Calculations on Sc₇Tl₃ (space group Immm) with r2SCAN meta-GGA (remark: the magnetic order is undecided) yield a total magnetic moment per atom of 0.4 μ_B/atom.

With r²SCAN+rVV10, we obtain for NaNi₂AlO₆ (space group C2/m) a total magnetic moment per atom of 0.0 μ_B/atom.

Calculations on TiBeC (space group P4/nmm) with DFT (PBE) yield a total magnetic moment per atom of 0.0 μ_B/atom.

With HSE06 hybrid DFT, we obtain for Li₂BeP₄O₁₂ (space group P4̄2₁c) a total magnetic moment per atom of 0.0 μ_B/atom.

With DFT (PBE), we obtain for zirconium tetraiodide (space group P2/m) a total magnetic moment per atom of 0.0 μ_B/atom.

Calculations on Heusler Ni2MnGe (space group Fm-3m) with r2SCAN meta-GGA yield a total magnetic moment per atom of 1.1 μ_B/atom.

Calculations on KBaHgBi (space group F4̄3m) with HSE06 hybrid DFT yield a total magnetic moment per atom of 0.0 μ_B/atom.

With HSEsol, we obtain for MgBeSiC₂ (space group P2/m) a total magnetic moment per atom of 0.0 μ_B/atom.